DFT results

Formula  Space group  Theory  Result
ordered SrTe0.5S0.5  P4/mmm  HSE06  theoretical least direct gap 2.72 eV
tetragonal Mg2TiO4  -  HSE06  theoretical least direct gap 5.24 eV
CuAlP2S6  R3  HSE06+D3  theoretical least direct gap 3.53 eV; density 3.04 g/cm³; energy above competing phases 2 meV/atom
In2GeSe4  C2/m  HSE06  theoretical least direct gap 0.93 eV; theoretical band gap with spin-orbit coupling 0.55 eV
YAl3N4  Cm  HSE06  theoretical least direct gap 4.30 eV; theoretical band gap with spin-orbit coupling 3.72 eV
Sr2Zn3(PO4)2(TeO3)2  P21/c  HSE06  theoretical least direct gap 5.52 eV
ZnMnSn2O6  R3  HSE06  theoretical least direct gap 2.19 eV; density 6.42 g/cm³; energy above competing phases 37 meV/atom
CdZnSi2As4  I-4  HSE06  theoretical least direct gap 1.70 eV; theoretical band gap with spin-orbit coupling 1.62 eV